Task: estimate the HSE06+D3 result for S14Se10Te6W15 (P-6, no. 174).
Answer: calculated Eg^dir 0.97 eV, calculated fundamental gap including spin–orbit effects 0.80 eV, theoretical density 9.08 g/cm³ and energy relative to competing phases 35 meV per atom